BiIn (P-6m2), (11-20) face, 8.6 Å film
functional: optPBE-vdW
remark: doubtful: it includes the strain energy of another functional's geometry
surface energy σ: 0.40 J/m2

N4TiZr3 (I4/mmm)
functional: optB88-vdW
D(E) averaged from about 0.2 eV below to about 0.2 eV above EF: 0.380 states/eV per atom

Ta5Mo4Ni (P4/mmm), (110) surface, 9.0 Å film
functional: vdW-DF2
remark: doubtful: it includes the strain energy of another functional's geometry
surface energy σ: 2.20 J/m2

Se3Y2 (Fddd), (0 0 1) face, 6.0 Å film
functional: DFT-LDA
remark: doubtful: it includes the strain energy of another functional's geometry
surface energy σ: 0.66 J/m2